| Crystal | Symmetry | experiment | Theory | Result |
|---|---|---|---|---|
| Mo2C8O2NCl4 | No. 38 | - | PBEsol | ρ 3.14 g/cm^3; ΔE vs. competing phases 46 meV atom⁻¹; D(E_F) 0.33 per eV per atom |
| Al8Si15As9 | P-4m2 | - | r2SCAN | ρ 3.16 g/cm^3; ΔE vs. competing phases 38 meV atom⁻¹; cohesive energy 4.18 eV/atom; D(E_F) 0.10 per eV per atom |
| Mg2GeO4 | No. 74 | Mg2GeO4 (olivine, Pnma): density = 4.04 g/cm³ | r2SCAN | ρ 4.26 g/cm^3; ΔE vs. competing phases 52 meV atom⁻¹; cohesive energy 5.18 eV/atom |
| ZrZnGa4Al10 | No. 123 | - | r2SCAN | ρ 4.51 g/cm^3; ΔE vs. competing phases 63 meV atom⁻¹; cohesive energy 3.48 eV/atom; D(E_F) 0.33 per eV per atom |
| GaSi2PO2N4 | No. 1 | - | r2SCAN | ρ 3.35 g/cm^3; ΔE vs. competing phases 3 meV atom⁻¹; cohesive energy 5.50 eV/atom |
| InSn2TeSe2 | No. 44 | - | r2SCAN | ρ 6.14 g/cm^3; ΔE vs. competing phases 71 meV atom⁻¹; cohesive energy 3.10 eV/atom; D(E_F) 0.12 per eV per atom |
| InGeTe2 | No. 166 | - | r2SCAN+rVV10 | ρ 6.60 g/cm^3; ΔE vs. competing phases 91 meV atom⁻¹; cohesive energy 3.12 eV/atom; D(E_F) 0.38 per eV per atom |
| Rh2WO6 | No. 60 | - | r2SCAN+U | ρ 8.44 g/cm^3; ΔE vs. competing phases 17 meV atom⁻¹ |
| NbGaSi | No. 63 | - | r2SCAN | ρ 6.85 g/cm^3; ΔE vs. competing phases -4 meV atom⁻¹; cohesive energy 5.13 eV/atom; D(E_F) 0.22 per eV per atom |
| Ca2AgBiTe4 | No. 65 | - | r2SCAN+rVV10 | ρ 6.14 g/cm^3; ΔE vs. competing phases 33 meV atom⁻¹; cohesive energy 3.55 eV/atom |
| (SF3)(BF4) | No. 146 | - | optB86b-vdW | ρ 2.05 g/cm^3; ΔE vs. competing phases 28 meV atom⁻¹ |
| LiYAlB6 | No. 51 | - | r2SCAN | ρ 3.58 g/cm^3; ΔE vs. competing phases 39 meV atom⁻¹; cohesive energy 5.58 eV/atom; D(E_F) 0.14 per eV per atom |
| Cu3Ta7O19 | P63/m | - | r2SCAN+U | ρ 8.60 g/cm^3; ΔE vs. competing phases 9 meV atom⁻¹ |
| CoTi4I3 | No. 38 | - | r2SCAN | ρ 4.62 g/cm^3; ΔE vs. competing phases 145 meV atom⁻¹; cohesive energy 3.89 eV/atom; D(E_F) 0.42 per eV per atom |
| LiYGe2Se4 | Cm | - | r2SCAN | ρ 4.91 g/cm^3; ΔE vs. competing phases 46 meV atom⁻¹; cohesive energy 4.00 eV/atom |
| Y6C2O2N | No. 12 | - | r2SCAN | ρ 5.44 g/cm^3; ΔE vs. competing phases 15 meV atom⁻¹; cohesive energy 6.36 eV/atom; D(E_F) 0.21 per eV per atom |